Computed values

Compound  Space group  Theory  Total magnetic moment per atom [μB per atom]
As2AuRb  C2/m  r²SCAN+rVV10  0.00
cesium uranate (Cs2UO4)  I4/mmm  PBE  0.00